| compound | symmetry | system | functional | remark | surface energy γ relative to the bulk crystal and gas-phase H$_2$ [J/m2] |
|---|---|---|---|---|---|
| R8 germanium | - | (10-10) surface, d$_{slab}$ = 9.4 Å, hydrogen termination | DFT-PBE | - | 0.350 |
| SnSi$_2$Ge$_3$ | P3m1, No. 156 | (11-20) surface, d$_{slab}$ = 8.1 Å, hydrogen termination | DFT-PBE | doubtful: it includes the strain energy of another functional's geometry | 0.202 |